r²SCAN+rVV10 run on Si36O75H6 model of amorphous SiO2 with a 1:6 OH-to-Si ratio, reaction Si-O + HCl → Si-Cl + H-O of one molecule with one Si-O bond, pre-reaction complex at a representative 1.59 Å Si–O bond, attacked Si coordinated by 4 O, leaving O by 2 Si at 172° to that bond (remark: the glass is a bond-switching model) finished: Si(attacked)–O(leaving) distance = 1.59 Å, d(Si–Cl) between the attacked atom and the Cl from the molecule = 3.28 Å, distance between the Cl of the molecule and the transferred H = 1.29 Å, distance between the leaving O and the transferred H = 3.21 Å
r²SCAN+rVV10 run on amorphous Al2SiO5, reaction Si-O + H2O → Si-OH + H-O of one molecule with one Si-O bond, at one 1.66 Å bond picked as typical, with the attacked Si bonded to 4 O, and the leaving O to 1 Si and 2 Al at angles of 106° and 116° to the bond, with the molecule beside it, before it reacts (remark: a learned potential made the glass; other bonds change too) finished: Si(attacked)–O(leaving) distance = 1.68 Å, d(Si–O) between the attacked atom and the O from the molecule = 3.54 Å, distance between the O of the molecule and the transferred H = 0.99 Å, distance between the leaving O and the transferred H = 2.94 Å
r²SCAN+rVV10 run on fluorinated silicate glass (SiOF) containing 7 at.% F (Si36F8O68 cell), reaction Si-O + NH3 → Si-NH2 + H-O of one molecule with one Si-O bond, after reaction at a typical 1.62 Å bond between the Si under attack (4 O neighbors) and the leaving O (2 Si neighbors, bond angle 142°) (remark: the glass is a bond-switching model) finished: Si(attacked)–O(leaving) distance = 3.31 Å, d(Si–N) between the attacked atom and the N from the molecule = 1.71 Å, distance between the N of the molecule and the transferred H = 1.67 Å, distance between the leaving O and the transferred H = 0.99 Å
r²SCAN+rVV10 run on porous low-k organosilicate glass (SiCOH) with two methyl groups per three Si atoms (simulated as Si27C18O45H54), reaction Si-O + HBr → Si-Br + H-O of one molecule with one Si-O bond, state: TS, site: one bond picked for low ETS, r = 1.64 Å, attacked Si coordination: 3 O + 1 C, leaving O coordination: 2 Si at 128° to the bond (remark: the glass is a bond-switching model) finished: Si(attacked)–O(leaving) distance = 1.89 Å, d(Si–Br) between the attacked atom and the Br from the molecule = 2.70 Å, distance between the Br of the molecule and the transferred H = 2.07 Å, distance between the leaving O and the transferred H = 1.01 Å
r²SCAN+rVV10 run on phosphosilicate glass with one P to eight Si (modelled as Si32P4O74), reaction Si-O + HF → Si-F + H-O of one molecule with one Si-O bond, at one 1.63 Å bond picked for a low product, with the attacked Si bonded to 4 O, and the leaving O to 2 Si at an angle of 156° to the bond, with the molecule beside it, before it reacts (remark: the glass is a bond-switching model) finished: Si(attacked)–O(leaving) distance = 1.67 Å, d(Si–F) between the attacked atom and the F from the molecule = 3.14 Å, distance between the F of the molecule and the transferred H = 0.96 Å, distance between the leaving O and the transferred H = 1.65 Å
r²SCAN+rVV10 run on Y2Si2O7 in non-crystalline form, reaction Si-O + H2O → Si-OH + H-O of one molecule with one Si-O bond, at one 1.7 Å bond picked for a low product, with the attacked Si bonded to 4 O, and the leaving O to 2 Si and 1 Y at angles of 128° and 139° to the bond, with the molecule beside it, before it reacts (remark: a learned potential made the glass; other bonds change too) finished: Si(attacked)–O(leaving) distance = 1.68 Å, d(Si–O) between the attacked atom and the O from the molecule = 3.44 Å, distance between the O of the molecule and the transferred H = 0.98 Å, distance between the leaving O and the transferred H = 5.52 Å
r²SCAN+rVV10 run on La2Si2O7 in non-crystalline form, reaction Si-O + H2O → Si-OH + H-O of one molecule with one Si-O bond, at one 1.59 Å bond picked for a low transition state, with the attacked Si bonded to 4 O, and the leaving O to 1 Si and 2 La at angles of 105° and 141° to the bond, at the transition state (remark: a learned potential made the glass; other bonds change too; the attacked bond doesn't fully break; a higher saddle may lie on the way) finished: Si(attacked)–O(leaving) distance = 1.66 Å, d(Si–O) between the attacked atom and the O from the molecule = 2.51 Å, distance between the O of the molecule and the transferred H = 1.96 Å, distance between the leaving O and the transferred H = 1.00 Å
r²SCAN+rVV10 run on SiO2 in non-crystalline form, reaction Si-O + HBr → Si-Br + H-O of one molecule with one Si-O bond, single site picked for low TS energy, d(Si–O) = 1.63 Å, attacked Si coordination 4 O, leaving O coordination 2 Si, ∠Si–O–Si = 122°, results at the TS (remark: a learned potential made the glass) finished: Si(attacked)–O(leaving) distance = 2.28 Å, d(Si–Br) between the attacked atom and the Br from the molecule = 2.34 Å, distance between the Br of the molecule and the transferred H = 2.43 Å, distance between the leaving O and the transferred H = 0.98 Å
r²SCAN+rVV10 run on low-k organosilicate glass (SiCOH) with a 1:1 CH3:Si ratio (Si22C22O33H66 supercell), reaction Si-O + HCl → Si-Cl + H-O of one molecule with one Si-O bond, unreacted molecule next to one representative bond, d(Si–O) = 1.63 Å, ∠Si–O–Si = 133°, attacked Si bound to 3 O + 1 C, leaving O to 2 Si (remark: the glass is a bond-switching model) finished: Si(attacked)–O(leaving) distance = 1.65 Å, d(Si–Cl) between the attacked atom and the Cl from the molecule = 3.80 Å, distance between the Cl of the molecule and the transferred H = 1.30 Å, distance between the leaving O and the transferred H = 1.85 Å
r²SCAN+rVV10 run on OSG network (SiCOH) of composition Si32C16O48H32 whose bridging units are 25% CH2, reaction Si-O + NH3 → Si-NH2 + H-O of one molecule with one Si-O bond, IS, molecule beside a single 1.62 Å bond chosen for low ETS, 4 O around the attacked Si and 2 Si around the leaving O, whose other bond lies at 135° to this one (remark: the glass is a bond-switching model) finished: Si(attacked)–O(leaving) distance = 1.66 Å, d(Si–N) between the attacked atom and the N from the molecule = 2.05 Å, distance between the N of the molecule and the transferred H = 1.02 Å, distance between the leaving O and the transferred H = 2.59 Å
r²SCAN+rVV10 run on hydrogen-free silicon oxycarbide glass with 9 atomic percent carbon (simulated as Si42C10O64), reaction Si-O + H2 → Si-H + H-O of one molecule with one Si-O bond, after reaction at a typical 1.63 Å bond between the Si under attack (4 O neighbors) and the leaving O (2 Si neighbors, bond angle 134°) (remark: the glass is a bond-switching model) finished: Si(attacked)–O(leaving) distance = 2.20 Å, internuclear distance r between the target silicon and the molecule's hydrogen atom that attacks it = 1.47 Å, H–H separation between the attacking and transferring atoms of the molecule = 2.47 Å, distance between the leaving O and the transferred H = 0.98 Å
r²SCAN+rVV10 run on B- and P-doped silica glass with B:P:Si = 3:2:14 (simulated as Si28B6P4O75), reaction Si-O + NH3 → Si-NH2 + H-O of one molecule with one Si-O bond, pre-reaction complex at a representative 1.61 Å Si–O bond, attacked Si coordinated by 4 O, leaving O by 2 Si at 139° to that bond (remark: the glass is a bond-switching model) finished: Si(attacked)–O(leaving) distance = 1.61 Å, d(Si–N) between the attacked atom and the N from the molecule = 4.06 Å, distance between the N of the molecule and the transferred H = 1.02 Å, distance between the leaving O and the transferred H = 3.24 Å